ZnF₂(s) (P42/mnm), etch reaction ZnF2(s) + HI(g) → ZnFI(g) + HF(g) by rev-vdW-DF2//r2SCAN+rVV10 (remark: only r2SCAN+rVV10 has a lab check's verdict) => overall reaction energy per atom removed 1.30 eV
bare α-Al2O3(0001), C atom (in CH3Cl2Si; bonded to 3 H and Si) of reacted SiMeCl3 (split into CH3Cl2Si (on Al and O) and Cl (on Al)), coverage 0.73 per nm² by HSE06 ΔSCF on r2SCAN+rVV10 geometries (remark: not checked against measurements; other products may be lower) => core-level C 1s binding-energy shift (relative to C bonded to 3 H and Si in gaseous SiMeCl3) -1.90 eV